Calculated properties

We ran DFT-r2SCAN on tetragonal Ba3Ir2O7 in I4/mmm, no. 139 and found that its net spin moment is 0.0 μ_B/atom.
When monoclinic AgNb3O28Y12 in P2, no. 3 is calculated with DFT-HSE06, the net spin moment is 0.0 μ_B/atom.
When hexagonal ordered Cs0.75K0.25SnP in P63mc, no. 186 is calculated with DFT-r2SCAN, the net spin moment is 0.0 μ_B/atom.
When Zn8Hf12N9 in P-3 is calculated with DFT-r2SCAN, the net spin moment is 0.0 μ_B/atom.
We ran DFT-r2SCAN on NaBaB6Se in C2221 and found that its net spin moment is 0.0 μ_B/atom.
When HgSb2O6 in P-31m is calculated with r2SCAN+rVV10, the net spin moment is 0.0 μ_B/atom.
When monoclinic CuNi2O8P2 in P21/c, no. 14 is calculated with r2SCAN+U+rVV10, the net spin moment is 0.2 μ_B/atom.
When triclinic Hf7O16Te in P1, no. 1 is calculated with DFT-r2SCAN, the net spin moment is 0.0 μ_B/atom.
When Pt2Nb14N13 in R3m is calculated with DFT-r2SCAN, the net spin moment is 0.0 μ_B/atom.
We ran DFT-HSE06 on monoclinic CoO3Zn in C2/c, no. 15 and found that its net spin moment is 0.0 μ_B/atom.
We ran DFT-PBEsol on triclinic Bi2O15Zr6 in P-1, no. 2 and found that its net spin moment is 0.0 μ_B/atom.
When tetragonal CsCuTe4W in I-4, no. 82 is calculated with r2SCAN+rVV10, the net spin moment is 0.0 μ_B/atom.